{"compound": "Al₇InN₈", "space_group": "Cm, monoclinic", "system": "bismuth dopant on an aluminum site, an ordered alloy, on the 2a site with 4 N neighbours at a mean 1.91 Å", "method": "HSE06 hybrid DFT", "photoluminescence linewidth at 300 K for recombination of a conduction-band electron with the defect in charge state +1 [eV]": 0.57}
{"compound": "3C-CSi", "system": "lithium dopant on a carbon site", "method": "HSE06 hybrid DFT", "remark": "a charge may not be stable", "full width at half maximum of the emission band at 300 K for hole capture at charge +2 [eV]": 0.42}
{"compound": "alpha-Al2O3", "space_group": "R-3c", "system": "interstitial W", "method": "DD-RSH-CAM", "remark": "a lower state may be missing; the guest may have taken a host atom's site; this method missed its lab check on levels", "photoluminescence linewidth at 300 K for recombination of a conduction-band electron with the defect in charge state +4 [eV]": 0.88}
{"compound": "wurtzite AlN", "space_group": "P63mc", "system": "interstitial O", "method": "HSE06 hybrid DFT", "remark": "a lower state may be missing; this method missed its lab check on levels", "photoluminescence linewidth at 300 K for recombination of a conduction-band electron with the defect in charge state +1 [eV]": 0.81}